Compound, Space group, Method, Result
ZrNi2Pt, Cmcm, r²SCAN, interband ε2 averaged over 800–2500 nm 32
La2Ir3CuGe4, P-4m2, r²SCAN, "ħω_p (intraband, unscreened) 3.87 eV; lowest bare plasma energy over all polarisations 1.93 eV; lowest plasmon energy 15.69 eV; localized surface plasmon resonance quality factor −ε1/ε2 at 633 nm 0.33; solar absorptance of an opaque sample 41 %; visible light transmittance of a 10 nm film 38 %"
TiVCAs, P6_3mc, r²SCAN, interband ε2 averaged over 800–2500 nm 44
Nb3W2Mo4, P-3m1, r²SCAN, compression modulus 251 GPa
AcSeS, P21/c, r2SCAN + SOC, r2SCAN+SOC band gap 0.45 eV
Sr3Ge2Si2, Immm, r²SCAN, average Sr Bader charge 1.30 e; average Ge Bader charge -1.23 e; average Si Bader charge -0.72 e
HoCr2Si2, I4/mmm, r²SCAN, formation energy per atom -0.57 eV atom⁻¹
LiAgPdBr6, P-31c, r2SCAN+rVV10, density of states effective mass for electrons 4.4 m0; conduction-band effective DOS at 300 K 2.3e+20 per cm³; energy separation to the next conduction band 0.00 eV; hole effective mass mp* 1.1 m0; valence band DOS mass 2.4 m0; 300 K effective density of valence-band states NV 9.4e+19 per cm³